Simulation summary

* InAl3P4 [P-43m], Re on In's site, an ordered alloy: DD-RSH-CAM shortest Re–P separation, defect charge -1 2.32 Å, off-centre displacement of the Re atom at charge -1 0.07 Å